Computed values

- wurtzite CaO with 8 Be on Ca sites in a 16-formula-unit supercell, quasi-random site occupation (one cell), zero-stress geometry: HSE06 on r²SCAN+rVV10 geometries (remark: not checked against measurements; the rock-salt cell is probably only metastable; the rock-salt cell is partly reconstructed; the wurtzite cell is probably only metastable; the wurtzite cell's phonons weren't tested) total energy referenced to the rock-salt polymorph -29.2 meV per formula unit